With PBEsol, we obtain for the (100) surface plane of CNTa2 in Imm2 (4.5 Å slab) a surface energy per unit area of 3.25 J/m².